Formula & Symmetry & System & Method & Remark & Result \\
\hline
amorphous In-Ga mixed oxide with a molar In-to-Ga ratio of 3:1 & - & Ga atom (bonded to 4 O; 2.36 Å from the defect) at interstitial H (charge -1; as a hydroxyl; nearest metals Ga at 2.4 Å, In at 2.4 Å, In at 2.5 Å, In at 2.7 Å and In at 3.5 Å) & DFT-r2SCAN & such values missed their lab check; a learned potential made the glass; metals trap two of the electrons, and in HSE06 such forms are almost never as stable as charge +1; includes a lasting rearrangement of the glass & quadrupole interaction constant C_Q of the ⁷¹Ga nucleus 25.0 MHz; electric-field-gradient (EFG) asymmetry η 0.22 \\
extra Ir atom in OSG (SiCOH) in which one quarter of the bridges are CH2 & - & mean over cells' lowest sites & HSE06 on r2SCAN geometries & not checked against measurements; the glass is a bond-switching model; an electronic state is unsure; inside a band & ε(3+/2+) − E_v -0.56 eV; ε(2+/+) − E_v -0.09 eV \\
amorphous Ga-Zn oxide (Ga:Zn = 5:1) & - & O atom (bonded to 2 Ga and 1 Zn; 3.48 Å from the defect) at interstitial H (charge -1; as H on metal; nearest metals Ga at 1.6 Å, Ga at 1.6 Å, Ga at 2.9 Å, Ga at 3.0 Å and Ga at 3.3 Å) & HSE06 on r2SCAN geometries & such values missed their lab check; a learned potential made the glass; usually not the lowest form at this charge & ¹⁷O QCC (C_Q) 6.29 MHz \\
reaction CO* → C* + O* on Si-terminated tetragonal WSi2(112) precovered with 14.5 Si per nm² & - & 1.24 nm² cell & r2SCAN+rVV10//rev-vdW-DF2 & the same calculation in rev-vdW-DF2 missed its lab check on clean surfaces' barriers; the surface itself rearranges; the search may have missed a lower arrangement of the layer & activation energy (E_a) relative to the adsorbed reactant state 0.36 eV; transition-state energy relative to the gas-phase reactant -1.09 eV; E_TS(covered) − E_TS(clean), both relative to the gas phase -1.01 eV \\
NaCl-type GaN with 25% Mg and 25% Sn substitution on the cation sublattice & - & stress-free, one quasi-random Ga24Mg12Sn12N48 cell & r2SCAN+rVV10 & - & mean Bader charge on Ga atoms 1.71 e; mean Bader charge on Sn atoms 2.20 e; mean Bader charge on Mg atoms 1.72 e; mean Bader charge on N atoms -1.83 e \\
Si-site Ni at the commensurate tetragonal WSi2(110)/TiN(111) heterointerface, Ti-terminated on the TiN side & - & one solute atom per 0.71 nm², matched at 4:9 surface cells, rotated by 0.2°, TiN strained by 1.2% and 0.4% & DFT-r2SCAN & not checked against measurements; an idealized interface, with no sites tried inside the TiN; the conductor would break within itself first & segregation energy at the TiN fracture surface relative to substitutional solute in bulk WSi2 (negative if favourable) 0.50 eV \\
α-cristobalite SiO2(101) with 4.9 single silanols per nm² & - & reaction O-SiH3* + glycol → O-SiH2(OCH2CH2OH)* + H2 (co-reactant's ligand exchange; following O-H* + SiH3(NiPr2) → O-SiH3* + HNiPr2; the grafted Si is bonded to one O of the surface), 1.63 nm² cell & r2SCAN+rVV10 & - & ZPE contribution to E_a (from the adsorbed state) -0.17 eV; ZPE(TS) − ZPE(separated reactants) -0.08 eV; ΔZPE_ads (pre-reaction state) 0.09 eV; zero-point contribution to the reaction energy, with reactants and products each at infinite separation -0.16 eV \\
decomposition of adsorbed Ti(CH3)Cl3 to adsorbed Ti(CH3)Cl2 and adsorbed Cl on silicon-terminated C54 TiSi2(111) with 17.6 preadsorbed hydrogen atoms per square nanometer & - & 1.36 nm² cell & RPBE//rev-vdW-DF2 & the surface itself rearranges; the layer rearranges into a higher form than its reference, and a lower one may exist; it may split as it lands; the layer has a lower arrangement that the search missed; the barrier may be far too high, as the path may not begin at the reactant's lowest pose; the saddle has no imaginary mode on a rigid slab; the search may have missed a lower arrangement of the layer; may include a further rebuilding of the surface; the reactant is unbound in this method, so this means little & activation energy (E_a) relative to the adsorbed reactant state 0.20 eV \\
hydroxylated m-ZrO2(-111) surface at a bridging OH coverage of 4.5 nm⁻² & - & band of the Hf-O stretch of O bonded to Hf and three Zr (mixed with the Zr-O stretch of O bonded to Hf and three Zr; Hf-O stretch of OH bonded to Hf and two Zr; one mode per cell) at the reacting site after the step O-HfCl3* + H2O → O-HfCl2(OH)* + HCl (earlier: HfCl4 binds at O-H and loses Cl as HCl), 1.3 nm² cell & DFT-PBEsol & not checked against measurements; the product may have lower forms; less sure, as it couples to atoms that were held; rough, from few k-points & I_IR per cell (in-plane, x + y) 40 km/mol \\
fluorinated m-HfO2(-111) with 18.3 F/nm² & - & reaction HfCl* + 3 F* → Hf vacancy + HfF3Cl(g) at a top Hf atom (originally bonded to 6 F; already out on the surface, 6.3 Å from its lattice site), in a rebuilt form of the surface, 1.31 nm² cell & HSE06-D3(BJ)//r2SCAN+rVV10 & not checked against measurements; the surface has many rebuilt forms, and lower ones may exist; the surface is metastable, as it has a lower form & desorption energy of the etching product 2.46 eV \\
bilayer of α-In2Se3-type In2S3 (fourfold side up) on α-In2Se3-type In2S3 (fourfold side down) in AbBcA AcBbA stacking & - & under a vertical pressure of 2 GPa, sites lettered from the bottom, anions in capitals & HSE06-D3(BJ) on r2SCAN+rVV10 geometries & not checked against measurements; a layer's own planes slip at some shifts, so it may keep its form only by symmetry; sensitive to the layer spacing, which this method didn't relax & energy (enthalpy) relative to AbBcA BaCcB stacking 261.13 meV per unit cell \\
TiAlN2 & I41/amd & P migration by the interstitial mechanism, at rest P takes a site of N and pushes that atom out & DFT-r2SCAN & not checked against measurements; the small cell strains the interstitial, raising its energy; the small cell strains the saddle, raising its energy & diffusion barrier in the (001) plane without zero-point correction 2.12 eV; migration energy E_m within the (001) plane including zero-point energy 2.10 eV \\
hydroxylated tetragonal SrTiO3(001) surface with SrO termination in reconstructed form, carrying OH that bridge two Sr and lattice OH, after 3.3 HCl per nm² have adsorbed & - & 1.21 nm² cell & r2SCAN+rVV10 & a rebuilt layer, which a real surface needn't reach & mean Bader charge before modification of surface O bonded to 1 H of the added atoms -1.33 e; post-modification mean Bader charge of surface O bound to 1 added H -1.26 e; mean d(O–Sr) of intact back bonds, pre-modification, surface O receiving 1 added H 2.532 Å; mean bond distance from surface O carrying 1 added H to its back-bonded Sr neighbors, intact bonds, after modification 2.737 Å \\
reactant complex (RC) of the protolysis Ti(NH2)3Br(g) + NH3(g) → Ti(NH2)4(g) + HBr(g) & - & singlet & PW6B95-D3(BJ)//ωB97X-D3(BJ) & not checked against measurements & ΔH(298 K) relative to separated reactants -37.8 kJ/mol \\
V_O defect in the interface region of Al2SiO5 on GaN(0001) & - & 2.4 Å into the amorphous Al2SiO5 from interface 1, the Ga face, (0001), of GaN against Al2SiO5, total charge +1, reaction: among the atoms of Si-H-Si, a step that breaks O-Al, O-Si, O-Al and Si-H and forms O-H, Al-O and Si-Si & HISS & one path at one site in one model; a more direct path may be much lower; the products have a lower arrangement; not checked against measurements & reverse activation energy 2.04 eV \\
a-TiSi2O6 & - & reaction Ti-O + NH3 → Ti-NH2 + H-O of one molecule with one Ti-O bond, at one 1.79 Å bond picked as typical, with the attacked Ti bonded to 4 O, and the leaving O to 1 Si and 1 Ti at an angle of 129° to the bond & rev-vdW-DF2 on r2SCAN+rVV10 geometries & barely checked against measurements; a learned potential made the glass; probably about 0.2 eV too low, to judge by coupled cluster on molecules; the search is unsure in glasses with a metal; the attacked bond doesn't fully break & ΔE‡ (relative to the separated gas molecule and glass) 1.16 eV \\
amorphous oxide with a metal composition of In:Ga:Zn = 5:1:6 & - & Zn atom (neighbours O at 1.88, 1.88 and 1.90 Å; nearest metal Zn at 2.63 Å; 2.14 Å from the defect) at an O vacancy (charge +2; the missing O was bonded to 2 In and 2 Zn; nearest metals Zn at 2.1 Å, In at 2.2 Å, In at 2.6 Å, Zn at 2.8 Å and Zn at 3.1 Å) & DFT-r2SCAN & such values missed their lab check; a learned potential made the glass & ⁶⁷Zn quadrupole coupling C_Q (eQV_zz/h) 57.4 MHz; electric-field-gradient (EFG) asymmetry η 0.09 \\
Si–Ge scission in SiGe by F⁻(aq) with NH4⁺(aq) (cluster model: Si(GeH3)3-GeH3) & - & 3 further explicit waters, etchant at 1 mol/L, its parts already together, associative path & B3LYP-D4/C-PCM & this method missed its lab check; ωB97M-V's barriers for Ge and SiGe are far above those from measured etch rates & increase in Gibbs energy at 25 °C across the pair of points setting the barrier in ωB97M-V 135.5 kJ/mol \\
first Si-N cleavage intermediate (silicon nitride cluster model SiF3-N(SiH3)2, etching species OH⁻, aqueous) & - & 6 further explicit waters, etchant at 1 mol/L, associative path; at this point: adduct & B3LYP-D4/C-PCM & - & Si(central)–N(leaving) bond length 1.746 Å; internuclear separation R(Si–O) of the new bond 1.663 Å; angle between the newly formed bond and the leaving-group bond 124 degrees \\
4H-SiC & P63mc & F on C's site next to Si on C's site, 4H polytype, charge 0, spin 1/2, on the quasi-cubic site of C and the quasi-cubic site of C, about C1 symmetry, nucleus: Si with 4 Si at 2.17 to 2.21 Å, part of the defect, 3.51 Å from the atom with the most spin & DD-PBE0 on HSE06 geometries & the isotropic part lacks core polarization & ²⁹Si isotropic hf coupling (A_xx + A_yy + A_zz)/3 -12.6 MHz; axial component b of the ²⁹Si hyperfine tensor (A∥ = a + 2b) -2.10 MHz \\
amorphous Ga-Zn oxide (Ga:Zn = 1:1) & - & Zn atom (bonded to 4 O at 1.85 to 2.10 Å), defect-free, quenched sample 3 & LAK on r2SCAN geometries & such values missed their lab check; a learned potential made the glass & ⁶⁷Zn quadrupole coupling C_Q (eQV_zz/h) 28.8 MHz \\
polar orthorhombic HfO2 & Pca21, #29 & complex of a H interstitial and an Y atom occupying a Hf lattice site (H_i–Y_Hf), charge +1, spin 1/2, about C1 symmetry, nucleus: Hf with 7 O at 2.09 to 2.25 Å, 2.1 Å from the atom with the most spin & DFT-HSE06 & the electron may be partly the host's own & Voronoi spin population of the atom -0.010 electrons; net s-electron spin within the atom's projector augmented-wave sphere -0.001 electrons; net p-electron spin within the atom's projector augmented-wave sphere -0.001 electrons; d-orbital spin population in the atom's PAW sphere -0.010 electrons \\
RuAl & Pm-3m, #221 & vacancy-mediated Ga diffusion, on Al's site, paired with a vacancy of Al, rich limits set by the pure elements or spontaneous vacancies, ignoring other compounds & PBEsol on r2SCAN geometries & the same calculation in r2SCAN missed its lab check; a structure wasn't relaxed in its final electronic state; an upper bound; the vacancy wasn't relaxed in its final electronic state; diffusion in real samples may be far faster & diffusion activation energy at the equilibrium vacancy concentration under Ru-rich conditions 5.65 eV; diffusion activation energy at the equilibrium vacancy concentration under Al-rich conditions 6.90 eV \\
pristine Cu2O(111) & - & N atom (bonded to 2 C and Hf, and to Cu of the surface; one of 2 alike) of intact adsorbed HfCp(NMe2)3, coverage 0.81 per nm² & r2SCAN+rVV10 & another termination may be more stable; the surface is metastable, as it has a lower form; partly dissociated, with a bond stretched by over 18% & N-C bond distance 1.48 Å; N-Hf bond distance 2.45 Å; nitrogen–copper bond distance to the surface 1.94 Å; height z (z = 0 at the top heavy atom of the adsorbate-free surface) 1.4 Å \\
reaction AlH3(N(CH3)3)* → AlH3* + N(CH3)3* on Al-terminated θ-CuAl2(001) precovered with 21.9 Cu per nm² & - & 1.46 nm² cell & harmonic transition-state theory on RPBE//rev-vdW-DF2 & the layer has a lower arrangement that the search missed; the surface itself rearranges; counts from the reactant's rearranged layer; the layer is metastable; may be too fast, as any rise to the separated fragments isn't counted & reactive sticking coefficient at 300 °C (log10) 0.0 \\
BPSG (Si28B6P4O75 model, Si:B:P = 14:3:2) & - & reaction P-O + HCl → P-Cl + H-O of one molecule with one P-O bond, at one 1.57 Å bond picked as typical, with the attacked P bonded to 4 O, and the leaving O to 1 P and 1 Si at an angle of 123° to the bond & PBE0-D3(BJ) on r2SCAN+rVV10 geometries & the same calculation in r2SCAN+rVV10 missed its lab check on reaction energies; the glass is a bond-switching model & product-state energy with the free molecule plus empty glass as the zero of energy (negative = more stable) 0.77 eV \\
Si0.5Ge0.5(100)-(2×1), with one H on each dimer atom, then modified (H replaced by Cl: 0.8 per nm²) & - & recoil ejection of SiCl from the surface, kick along the outward normal to the group SiCl as a whole, which has 3 Si-Ge bonds to the surface and whose Si lies 1.94 Å below the highest atom, 1.22 nm² cell at 0 K, one trajectory after a recoil of 8.045 eV & r2SCAN molecular dynamics & - & force pulling the SiCl fragment back toward the surface at 10.32 fs 3.20 eV/Å; force pulling the SiCl fragment back toward the surface at 23.74 fs 4.16 eV/Å; force pulling the SiCl fragment back toward the surface at 36.56 fs 2.42 eV/Å; force pulling the SiCl fragment back toward the surface at 54.16 fs 1.66 eV/Å; force pulling the SiCl fragment back toward the surface at 73.96 fs 1.25 eV/Å; force pulling the SiCl fragment back toward the surface at 98.16 fs 0.86 eV/Å \\
reaction Co(Me-amd)2* → Co(Me-amd)* + Me-amd* on Co/Si-terminated CoSi2(110) & - & Me-amd: N,N'-dimethylacetamidinate & RPBE//rev-vdW-DF2 & DFT didn't follow the whole path & activation energy (E_a) relative to the adsorbed reactant state 0.63 eV; transition-state energy relative to the gas-phase reactant 0.12 eV \\
the reaction AlH3(N(CH3)3)* → AlH2(N(CH3)3)* + H* on Rh(111) precovered with 6.0 Cl per nm² & - & 1.01 nm² cell & rev-vdW-DF2 & this method missed its lab check on clean surfaces' barriers; the saddle has no imaginary mode on a rigid slab; the saddle is mainly another motion than the bond's breaking & transition-state energy relative to the gas-phase reactant -3.46 eV; E_TS(covered) − E_TS(clean), both relative to the gas phase 0.52 eV \\
ZnS & F-43m, #216 & S_Zn at the Zn core of the 30° Shockley partial dislocation, Burgers vector 1/6⟨112⟩, line along ⟨110⟩, glide plane (111), core structure: glide set, unreconstructed, one defect per 15.2 Å of line & dielectric-dependent r2SCAN hybrid on r2SCAN geometries & the same calculation in r2SCAN missed its lab check in Si; includes the potential of a charged line, which depends on the cell & binding energy to the dislocation (positive = attractive) for a mid-gap Fermi level, charge state -2 at the core and 0 in the bulk 2.84 eV \\
w-AlN & - & complex of a Hf atom occupying an Al lattice site and a Ca atom occupying an Al lattice site (Hf_Al–Ca_Al), charge +1, spin 1/2, about C1 symmetry, nucleus: Al with 4 N at 1.85 to 1.90 Å, 1.9 Å from the atom with the most spin, the higher in isotropic coupling's size of 2 such & DFT-HSE06 & the isotropic part lacks core polarization & ²⁷Al isotropic hyperfine coupling constant -28.5 MHz; b(²⁷Al) = (A_∥ − A_iso)/2 0.85 MHz \\
a-WO3 & - & one N2 molecule, at one cell's bottleneck, centred 3.27 Å from the nearest atom of the undisturbed glass, closest contact N to O 3.15 Å & r2SCAN+rVV10 & not checked against measurements; a learned potential made the glass; its cells are open ones, with large voids; the gas only turns or shifts at the saddle; a lower path may be missing; the top is approximate, as no saddle converged & permeation barrier (highest point on the lowest-barrier path through the glass, relative to the free gas) -0.16 eV; migration barrier from the lowest-energy site to the highest saddle point on the most favorable path through the glass 0.17 eV; ZPE correction to the activation energy of permeation 0.01 eV \\